crystal  symmetry  system  method  remark  result  observed
Na3SbO4  P2/c  nitrogen dopant on an oxygen site (N_O) (5-fold site), 12.5% N  r2SCAN  -  net spin moment of the cell 1 μB  -
AgCuIn4(100)  I422  13.7 Å film  MACE-MPA-0 (machine-learned potential)  -  surface energy 0.49 J/m2  -
In10SbP3As6  P1  -  rSCAN  doubtful: it includes the strain energy of another functional's geometry  energy of mixing from In5P2As3 and In5Sb2As3 in the C2 structure 6.981 meV/atom  -
Ti2Cl3Br3  R3  two-dimensional crystal, 2 layers  r2SCAN+D3(BJ)-ATM  doubtful: the run may have ended in a false, metastable or unconverged electronic or spin state  work function 5.43 eV  -
Li2BaSi  Pmmn  neutral barium vacancy (V_Ba), 32-atom cell, from the pure elements  PBE  -  formation energy 2.21 eV  -
WMoSe4  P-6m2  chromium dopant on a molybdenum site (Cr_Mo), 1 in 4  PBE+D3(BJ)  doubtful  lattice constant a 3.269 Å; lattice constant c 12.74 Å; mean distance from the doped site to its 6 nearest neighbours 2.452 Å; change in volume per atom -0.854 %  -
MgCdHgZnS4  P3  -  LDA  doubtful: it includes the strain energy of another functional's geometry  formation energy -0.81 eV/atom  -
Si3CO8  C2  aluminum dopant on a silicon site (Al_Si) (site 2 of 2), 1 in 12  PBEsol  -  net spin moment of the cell 0.955 μB; largest spin moment on one atom 0.144 μB  -
CeFeNiSi  Cmcm  -  PET-OMat-S (machine-learned potential)  without LO-TO splitting  highest zone-center phonon frequency 414 cm-1  -
Sc3In3Y2N8  Pm  -  HSEsol  doubtful: it includes the strain energy of another functional's geometry  energy of mixing from Sc3YN4 and In3YN4 in the P21/m structure 31.05 meV/atom  -
ScLaBiAlO6  R3  zinc dopant on an aluminum site (Zn_Al), 1 in 4  LDA  -  lattice constant a 5.516 Å; lattice constant c 13.56 Å; mean distance from the doped site to its 6 nearest neighbours 2.046 Å; change in volume per atom 1.524 %  -
PI3  R-3  -  PBE+D3(BJ)  -  formation energy -0.39 eV/atom  PI3 (P63): formation enthalpy = -10.9 kcal/mol (298 K, relative to white phosphorus)
GeSi3  C2/m  -  GFN1-xTB (tight binding)  -  volume 22.5 Å³/atom  -
zinc-blende GaP(110)  F-43m  11.7 Å film  HSE06@PBE  -  calculated band gap 1.87 eV  GaP (F-43m): band gap = 2.3 eV (p-type)
MgZnO2(11-20)  P3m1  4.9 Å film  optB86b-vdW  -  electron affinity 3.62 eV  -
In5GaAlN7  Cm  carbon dopant on a nitrogen site (C_N) (site 2 of 7), 1 in 21  PBE  -  lattice constant a 5.977 Å; lattice constant b 3.450 Å; lattice constant c 20.05 Å; mean distance from the doped site to its 4 nearest neighbours 2.166 Å; change in volume per atom 0.268 %  -
MnPd4Zn(010)  P21/m  6.2 Å film  r2SCAN  not the ground state  net magnetic moment 0.82 μB/atom  -
SnGe3Si3  Imm2  neutral tin vacancy (V_Sn) (next to 2 Ge and 2 Si), 28-atom cell, from the pure elements  WC  doubtful: it includes the strain energy of another functional's geometry  formation energy 2.82 eV  -
BN  P-6m2  two-dimensional crystal, 2 layers  r2SCAN+rVV10  doubtful  electron affinity 1.02 eV  BN (cubic, F-43m): electron affinity = -0.3 eV
TaW2Mo2N5  P-6m2  niobium dopant on a tungsten site (Nb_W), 1 in 8  PBE  -  density of states within about 0.4 eV of the Fermi level 0.491 states/eV per atom  -
cubic Ag2O  Pn-3m  (111) surface, 8.3 Å film  MACE-MPA-0 (machine-learned potential)  -  surface energy 0.51 J/m2  -
Al2MnCu  P4/mmm  cobalt dopant on a copper site (Co_Cu), 1 in 8  PBEsol  doubtful: the average over energy may be far from the value at the Fermi level itself, and can even change the other way  density of states within about 0.4 eV of the Fermi level 0.493 states/eV per atom; spin polarisation near the Fermi level -24.21 %  -
PtCu3(010)  C2/m  4.1 Å film  MEAM (force field)  -  surface energy 1.65 J/m2  -
ThCoSi3  I4mm  -  r2SCAN+rVV10  -  density of states within about 0.2 eV of the Fermi level 0.313 states/eV per atom  -
Sn2Si3C4Ge  Cm  nitrogen dopant on a carbon site (N_C) (site 3 of 4), 1 in 12  PBEsol  -  density of states within about 0.4 eV of the Fermi level 0.159 states/eV per atom  -
Ag2AlF5  P4/mmm  -  PBEsol  -  volume 13.8 Å³/atom  -
SnGeTe2  Cm  -  r2SCAN  doubtful: it includes the strain energy of another functional's geometry  formation energy -0.12 eV/atom  -
Ni2SbPS6  P31m  two-dimensional crystal, 1 layer  rev-vdW-DF2  -  mean distance to the nearest neighbour 2.219 Å; height between the outermost atoms 3.392 Å; lattice constant a 5.937 Å  -
Ta3NbC4  Cmmm  phosphorus dopant on a carbon site (P_C) (next to 1 Nb and 5 Ta), 1 in 16  PBE  -  density of states within about 0.4 eV of the Fermi level 0.328 states/eV per atom  -
4H-SnSe2  P63mc  sheet, 1 layer  HSE06@PBE  -  calculated band gap 1.38 eV  bulk SnSe2 (P-3m1): band gap = 1.03 eV
Bi2Te3  R-3m  two-dimensional crystal, 3 layers  PBE0@PBE  -  electron affinity 4.09 eV  Bi2Te3 (R-3m): electron affinity = 5.2 eV
In4AlGa3O12  R3  -  MACE-MPA-0 (machine-learned potential)  -  shear modulus (Hill average) 75.33 GPa; Young's modulus (Hill average) 197.8 GPa; highest zone-centre vibration of the computed cell 622.2 cm⁻¹; Poisson's ratio (Hill average) 0.313; longitudinal speed of sound in a polycrystal 6.536 km/s; transverse speed of sound in a polycrystal 3.409 km/s  -